Task: estimate the PBEsol ΔSCF on HSE06 geometries result for an O atom (bonded to 2 Si at 1.61 to 1.62 Å with an angle of 159°; 3.5 Å from the defect's centre; 0.2 Å into the Si from the interface) at a Si dangling bond (backed by three O) (charge 0; spin moment 1 μB; 2.6 Å into the amorphous SiO2 from the interface) in a stack of SiO$_{2}$ on (001) silicon (model 2) (remark: atoms' shifts narrowly missed their lab check; one small model of the interface; the mean of any spin-split line).
Answer: change in the same atom's O 1s binding energy on introducing the defect 0.01 eV